DFT results

r²SCAN+rVV10 predicts that the (112) facet of Nb3Mo3AlSn [Pmm2] has a specific surface energy of 2.7 J m-2.
r2SCAN predicts that the (10-10) facet of Ca2InTaO6 [R3] has a specific surface energy of 1.5 J m-2.
r²SCAN+U gives the (110) surface of LiCrP2O7 [C2] (remark: may be polar) a specific surface energy of 1.4 J m-2.
r2SCAN predicts that the (001) facet of NbW3Mo2 [Imma] has a specific surface energy of 3.1 J m-2.
r²SCAN+rVV10 gives the (112) facet of LaPdIn5 [P4/mmm] a specific surface energy of 0.9 J m-2.
r2SCAN predicts that the (11-21) facet of TaZn2 [P63/mmc] has a specific surface energy of 2.3 J m-2.
r2SCAN predicts that the (21-37) facet of Fe6Co [R-3m] has a specific surface energy of 2.7 J m-2.
r2SCAN predicts that the (01-11) facet of TiCrAs2 [P-3m1] has a specific surface energy of 1.2 J m-2.
r²SCAN+rVV10 predicts that the (100) facet of Sr(SH)I [Pnma] (remark: perhaps lowered by a distortion) has a specific surface energy of 0.4 J m-2.
r²SCAN+rVV10 predicts that the (010) facet of SrGa4Se7 [Pc] has a specific surface energy of 0.5 J m-2.
r2SCAN gives the (10-1) surface of Gd2Mo4O15 [P-1] a specific surface energy of 0.5 J m-2.
r2SCAN gives the (10-10) facet of SrErAl3SiO3N4 [P63mc] a specific surface energy of 2.0 J m-2.